DFT results

crystal  symmetry  case  functional  remark  result  measured
tetragonal WPd₃  I4/mmm, tetragonal  on the lattice of NbPd3  LDA (VWN)  -  near-Fermi-level density of states (DOS, window half-width ≈ 0.2 eV) 0.715 states/eV per atom; average Fermi velocity 3.671 10⁵ m/s  -
monoclinic SrLaAgSe₃  C2/m, monoclinic  -  DFT (PBEsol)  -  ΘD (elastic) 220.2 K  -
tetragonal Sc₂HfCu  P4/mmm, tetragonal  -  LAK  -  near-Fermi-level density of states (DOS, window half-width ≈ 0.2 eV) 0.993 states/eV per atom; average Fermi velocity 2.834 10⁵ m/s  -
monoclinic NbV₃S₁₀  Pm, monoclinic  -  HSE06+D3(BJ)  -  calculated band-gap energy 0.72 eV  -
monoclinic copper zinc silicon sulfide  Pc, monoclinic  +2% uniaxial strain along [100]  r2SCAN meta-GGA  -  calculated band-gap energy 2.02 eV  unstrained Cu2ZnSiS4 (β): optical gap 3.2 eV (powder, approximate, absorption edge of α/β mixture, diffuse reflectance)
orthorhombic Zn₆SeSTe₄  I222, orthorhombic  -0.8% biaxial strain in the (010) plane  DFT (PBEsol)  without LO-TO splitting  highest phonon wavenumber at q = 0 (without LO–TO splitting) 278 cm⁻¹  -
orthorhombic Y₂ScRh₃Ni₃In₃  Imm2, orthorhombic  -  r2SCAN meta-GGA  -  lowest zone-centre optic mode frequency (negative when imaginary) 56.53 cm⁻¹  -
monoclinic Au₂Al  C2/m, monoclinic  -  DFT (PBEsol)  -  near-Fermi-level density of states (DOS, window half-width ≈ 0.2 eV) 0.248 states/eV per atom  -
monoclinic Os₂Se₅  C2/m, monoclinic  -  DFT (PBEsol)  doubtful  near-Fermi-level density of states (DOS, window half-width ≈ 0.2 eV) 0.420 states/eV per atom  -
orthorhombic SrCaPd₂O₆  Amm2, orthorhombic  -  WC  -  calculated band-gap energy 0.65 eV  -
tetragonal Ba₄BiTe₂Br  I4/mmm, tetragonal  -  HSE06 hybrid DFT  -  lowest zone-centre optic mode frequency (negative when imaginary) 40.41 cm⁻¹  -
hexagonal LaCoZn  P6̄m2, hexagonal  on the lattice of LaIrZn  r2SCAN+SOC  doubtful: the cells may be in different spin or electronic states, so their differences needn't come from the stated change  net magnetization 0.34 μ_B/atom  -